DFT results

rubidium silanide [P2_1/m, monoclinic]
functional: DFT-r2SCAN
isochoric specific heat capacity (298 K): 0.632 J/g·K